Formula  Space group  Theory  Electrical resistivity of a square nanowire 8 nm wide at room temperature (r2SCAN) [uOhm cm]
Ir₂BaAs₂  I4/mmm  DFT (r2SCAN)  58.1
ScTaB4  Immm  DFT (r2SCAN)  28.9
Ga₂La  P6/mmm  DFT (r2SCAN)  62.4
VTi₂ScB₈  Fmmm  DFT (r2SCAN)  33.4
Ga₂Y  P6/mmm  DFT (r2SCAN)  37.7
Zr₂ScC₃  P3̄m1  DFT (r2SCAN)  23.8
Ni₃GeTe₂  P6₃/mmc  DFT (r2SCAN)  32.9
InTaS2  P-6m2  DFT (r2SCAN)  55.3